Computed values

[r2SCAN+U] (110) ZrVO4 surface [C2/m], top layer O, then O and V: energy of filled surface states above the top of the valence band = 0.25 eV, direction-averaged surface stress (tensile positive) = 1.9 N/m
[r2SCAN with HSE06 band edges] SrAgAsO4 [Cmcm], Sr on Ag's site: (0/1+) CTL above the VBM = 3.07 eV, (0/1+) CTL below the CBM = 0.06 eV
[r2SCAN+rVV10] α-CsCl [Pm-3m], (321) surface, ending in CsCl over CsCl: energy of filled surface states above the top of the valence band = 0.21 eV, direction-averaged surface stress (tensile positive) = 0.2 N/m
[r2SCAN with HSE06 band edges] Tm4O4(BO3)Cl [P21/c], Zr_Tm, lattice site 4e (0.07, 0.62, 0.41), growth environment where the defect forms most readily: defect formation energy with EF halfway between the VBM and CBM = -0.29 eV
[r2SCAN] Ti3IrPtIn3 [P-6], (11-20) surface, ending in IrPt over Ti and, on the other side, ending in 2 In over In: mean surface energy γ = 1.60 J m-2, isotropic part of the mean tensile surface stress = 2.4 N/m
[r2SCAN+U] (10-12) ZnMnSnF6 surface [P-31c], top layer 2 F, then F: surface energy = 0.3 J m-2
[r2SCAN] SrCaCuO3 [Immm], disordered solid solution: atomic volume = 13 Å3/atom
[r2SCAN] cubic Laves phase PuNi2 [Fd-3m]: shortest Ni–Ni bond length = 2.51 angstrom, nearest-neighbour bond length d(Pu–Ni) = 2.94 angstrom
[r2SCAN] GdRu2P2 [I4/mmm], (001) surface, ending in P over 2 Ru and, on the other side, ending in Gd over P: mean surface energy γ = 1.20 J m-2, isotropic part of the mean tensile surface stress = 0.6 N/m
[r2SCAN+rVV10 with HSE06 band edges] antimonselite (antimony(III) selenide), Te_Sb, Wyckoff 4c, x = 0.03, y = 0.25, z = 0.17, in the chemical potential limit that most favors the defect (remark: further charges may be stable): E_f(q = +1, EF = E_VBM) = -0.33 eV, E_f(q = 0, EF = E_VBM) = 0.58 eV, E_f(q = -1, EF = E_VBM) = 1.29 eV
[r2SCAN with HSE06 band edges] γ-BiBO [P21/c], Si_B, crystallographic site 4e, x/a = 0.32, y/b = 0.66, z/c = 0.79: emission bandwidth at 300 K for hole capture by a center of charge 0 = 0.68 eV
[DD-RSH-CAM] Zn3WN4 [Pmn21], N_i (remark: further charges may be stable): (1-/0) CTL above the VBM = 3.01 eV, (1-/0) CTL below the CBM = 1.20 eV, (3-/1-) CTL above the VBM = 4.19 eV, (3-/1-) CTL below the CBM = 0.02 eV